| compound | symmetry | theory | remark | energy relative to the Pm order with 30% unlike pairs [meV/atom] |
|---|---|---|---|---|
| GaBi₂SbTe₆ | P1 | HSE06 | doubtful: it includes the strain energy of another functional's geometry | -24.56 |